Hf diffusion in bulk fcc Ir
functional: DFT-r2SCAN
remark: this method missed its lab check
ΔE_sub of Hf relative to the most stable Hf state there: 0.00 eV
substitutional hafnium–iridium vacancy pair energy relative to the most stable hafnium state there: 1.50 eV